Q: What does HISS+SOC give for InGa4NAs4(010) surface (Cm) (slab thickness = 3.9 Å)?
A: The conduction band minimum below the vacuum level is 3.22 eV.

Q: What does HSE06+D3 give for a sheet of MgSnSi2O6 (R3) (1 layer) (remark: doubtful)?
A: The ionisation energy is 5.22 eV.

Q: What does DFT (LDA) give for Ag3AsS4 (Pmn21)?
A: The calculated largest energy gap near the Fermi level is 0.876 eV and the calculated electronic gap between occupied and empty levels is 0.271 eV.

Task: estimate the DFT-HSE06 result for a silver-on-palladium substitution (Ag(Pd)) in TaPdCu4 (F-43m) (on 1 of 4 sublattice sites).
Answer: substitutional energy 1.36 eV

Task: estimate the r2SCAN+D3(BJ)-ATM result for a neutral oxygen monovacancy (V(O)) in Sc2BiO (P4/nmm) (32-atom supercell).
Answer: near-Fermi-level density of states (DOS, window half-width ≈ 0.4 eV) 0.467 states/eV per atom

Task: estimate the DFT-r2SCAN result for Ge2Sn3SiC6 (P1).
Answer: average volume per atom 13.9 Å3/atom

Q: What does DFT-HSE06 give for Mg3S2Se(100) surface (Immm) (slab thickness = 9.3 Å)?
A: The surface energy γ is 0.93 J/m2.

Task: estimate the MACE-MPA-0 (machine-learned potential) result for Hf3CSb (Cmcm).
Answer: incompressibility 158 GPa

Task: estimate the SevenNet-0 (machine-learned potential) result for a neutral aluminum monovacancy (V(Al)) (next to 11 Al, 1 Cu, 1 Ir and 2 Pt) in IrPt2CuAl8 (C222) (36-atom supercell, referenced to the pure elements).
Answer: E_f 1.17 eV

Task: estimate the DFT-r2SCAN result for U2Co2Sn(100) surface (P4/mbm) (slab thickness = 3.6 Å) (remark: doubtful).
Answer: net spin moment 0.90 μB/atom

Q: What does DFT-r2SCAN give for Sn2PbGeSeTe3 (Pm) (remark: doubtful: it includes the strain energy of another functional's geometry)?
A: The mixing energy relative to Sn2Ge2SeTe3 and Sn2Pb2SeTe3 in the R3m structure is 10.05 meV/atom.

Q: What does PET-OMat-S (machine-learned potential) give for Zr substituting for Sc in MgScCrS4 (Imma) (1 in 4)?
A: The substitutional energy is 0.71 eV.